DFT results

crystal & space group & theory & result \\
\hline
Cs$_6$In$_5$AlF$_{18}$ & P$\bar{3}$m1, no. 164 & DFT-HSE06 & theoretical E$_g$ 3.9 eV \\
Ir$_8$Pt$_3$Hg$_3$CdGa$_3$Al$_6$ & Pmm2, no. 25 & DFT-r2SCAN & mass density 14.63 g/cm^3; crystal binding energy relative to isolated atoms 5.11 eV atom⁻¹; Fermi-level density of states 0.228 per eV per atom \\
K2AlF5 & Cmcm & DFT-r2SCAN & rigidity modulus 17 GPa; modulus of elasticity in tension 45 GPa \\
Mn$_7$Si$_{12}$ & I4$_1$22, no. 98 & DFT-r2SCAN & B$_0$ 168 GPa \\